transition-state theory on rev-vdW-DF2//r2SCAN+rVV10 predicts that the reaction [CHO2]* + HfCl4 → Cl* + [CHO2]HfCl3* at a full inhibitor layer of HCOOH (bound by HCOOH + OH* → CHO2* + H2O; 6.7 per nm²) on amorphous HfO$_{2}$ with 6.7 OH/nm² (cell footprint 1.19 nm², gas pressure set to 10 Pa) (remark: not checked against measurements; from a constrained structure, not a true saddle; no saddle was found; one patch of a glass that a learned potential made; with estimated vibrations) has a log10 of the forward turnover frequency in s⁻¹ at 250 °C, neglecting the reverse reaction of 2.5.

transition-state theory on r2SCAN+rVV10 predicts that the reaction [C7H5O2]* + MoCl5 → Cl* + [C7H5O2]MoCl4* at a full inhibitor layer of benzoic acid (bound by PhCOOH → C7H5O2* + ½ H2; 2.0 per nm²) on clean Mo(110) (cell footprint 1.54 nm², gas pressure set to 10 Pa) (remark: not checked against measurements; a higher saddle may lie on the way; no saddle was found; the products lie above the transition state; with estimated vibrations) has a log10 of the forward turnover frequency in s⁻¹ at 400 °C, neglecting the reverse reaction of 4.1.

transition-state theory on r2SCAN+rVV10 predicts that the reaction EtI → I* + C2H5* (EtI = iodoethane) on bare TiN(100) (1.16 nm² cell, gas at 10 Pa) (remark: this method missed its lab check on sticking probabilities; no saddle was found) has a log10 of the forward turnover frequency in s⁻¹ at 250 °C, neglecting the reverse reaction of 4.3.

transition-state theory on r2SCAN+rVV10 predicts that the reaction Mn(iPr-amd)2 → Mn(iPr-amd)* + iPr-amd* (Mn(iPr-amd)2 = bis(N,N'-diisopropylacetamidinato)manganese) on bare Cu(111) (1.48 nm² cell, gas at 10 Pa) (remark: this method missed its lab check on sticking probabilities; crowded by its periodic images; from a constrained structure, not a true saddle; the adsorbed molecule has a nearly broken bond; with estimated vibrations) has a log10 of the forward turnover frequency in s⁻¹ at 250 °C, neglecting the reverse reaction of 4.1.